Computed values

thermal ALD of HfN on Hf/N-terminated HfN(100) from Hf(N(CH3)2)3Cp, then N2H4 (doses: 10 Pa for 2 s then 100 Pa for 10 s, with 5 s purges) was studied in a mean-field microkinetic model on RPBE//rev-vdW-DF2 (worse than guessing on published processes) (remark: this model missed its lab check; the model lacks some of a nitride's states, so a lack of growth may be false; growth from the precursor alone may be false; the model has no sink for the precursor's carbon, so any that stays limits growth; saturation is unsure, as dense layers rebuild the surface; no growth of HfN; that may be false, as this functional puts deposition too far uphill), where its net growth per cycle (GPC) of Hf at 100 °C equals 0.00 atoms/nm², its net growth per cycle (GPC) of N at 100 °C equals 0.00 atoms/nm², its net growth per cycle (GPC) of Hf at 200 °C equals 0.00 atoms/nm², its net growth per cycle (GPC) of N at 200 °C equals 0.00 atoms/nm², its net growth per cycle (GPC) of Hf at 300 °C equals 0.00 atoms/nm² and its net growth per cycle (GPC) of N at 300 °C equals 0.00 atoms/nm².